Calculated properties

According to r2SCAN meta-GGA, a Ga vacancy (V_Ga) near the interface of an a-HfO₂ film on a-InGaZnO₄ (1.0 Å from interface 1 on the amorphous InGaZnO₄ side) (remark: one site in one model; a metastable level in HSE06; the glass itself may hold the carrier; includes a wider rearrangement of the stack; an unsure charge correction; a broken-symmetry spin state; the same calculation in HSE06 missed its lab check) has a (+4/+3) charge transition level above the a-InGaZnO₄ VBM of 0.44 eV and a (+2/+1) charge transition level above the a-InGaZnO₄ VBM of 1.13 eV. According to RPBE//rev-vdW-DF2, *SiCl₂CH₃ decomposition to *CH₃ + *SiCl₂ over the Ni/Si-terminated (010) facet of NiSi (lattice constants b < a < c) (remark: not checked against measurements) has a ΔE_rxn (species adsorbed separately) of -0.46 eV. According to (RPA+rSE)@PBEsol//r2SCAN+rVV10, the reaction HF(g) → HF(surface, split or whole) on hydroxyl-terminated monoclinic ZrO₂(001) with 7.5 bridging OH/nm², loaded with 1.9 HF/nm² (surface area of 1.07 nm² per cell) (remark: not checked against measurements; rSE may overbind here) has a mean energy of reaction for building up this coverage from zero of -1.64 eV. According to DD-r2SCAN, C on O's site next to a vacancy of O in α-Al2O3 (R-3c) (net spin 1 μB at charge -1 and 0 μB at charge -2, in a metastable form at charge -1) has a mass-weighted structural difference ΔQ = (Σ m_i ΔR_i²)^½ between charge states -1 and -2 of 1.69 amu^½ Å and a largest atomic displacement between the -1 and -2 charge states of 0.18 Å.